Q: What does DFT-PBEsol give for the MoTaSi$_{2}$C$_{4}$ (11$\bar{2}$0) surface (space group P3m1) (7.8 Å thin film)?
A: The work function is 4.56 eV.